{"formula": "WSn2", "sg": "P6222", "case": "(0001) surface, 7.5 Å film", "xc": "HSE", "E_vac − EF [eV]": 4.21}
{"formula": "B20 CoGe", "sg": "P213", "case": "(0 0 1) surface, 9.1-Å-thick slab", "xc": "SCAN", "E_vac − EF [eV]": 4.56}
{"formula": "Ir1 Zr2", "sg": "I4/mcm", "case": "(1 0 1) surface, 10.6-Å-thick slab", "xc": "LDA", "E_vac − EF [eV]": 3.98}
{"formula": "Au1 In1 Sn1", "sg": "R-3m", "case": "(11-20) surface, 4.7-Å-thick slab", "xc": "r2SCAN+SOC", "E_vac − EF [eV]": 4.25}
{"formula": "Se1 Sn1 Te1", "case": "substitutional I on the Se site (ISe) in a sheet, dopant: I, 25%", "xc": "GGA-PBEsol", "remark": "doubtful", "E_vac − EF [eV]": 5.13}
{"formula": "Ni1 Pd1 Si2", "sg": "Pmc21", "case": "(0 1 0) surface, 11.7-Å-thick slab", "xc": "GGA-PBEsol", "E_vac − EF [eV]": 4.38}
{"formula": "Hf1 N3 Zr2", "sg": "I4/mmm", "case": "(1 1 0) surface, 9.2-Å-thick slab", "xc": "r²SCAN", "E_vac − EF [eV]": 1.97}
{"formula": "Fe4Co", "sg": "I4/m", "case": "(110) surface, 4.5 Å film", "xc": "BLYP", "E_vac − EF [eV]": 3.33}